Calculated properties

PBEsol run on zinc-blende InAs [F-43m], Mn on In's site, charge -1, 5 unpaired electrons (remark: the host's gap nearly or wholly closes in this functional) finished: stretching force constant between manganese and each of its 4 nearest arsenic atoms = 4.5 eV/Å²